Calculated properties

Na3PN2O6 [Imm2] / PBEsol / volume: 14.3 Å³/atom
Al2PSb [P3m1] / PET-MAD-S 1.6 (machine-learned potential) / volume: 24.8 Å³/atom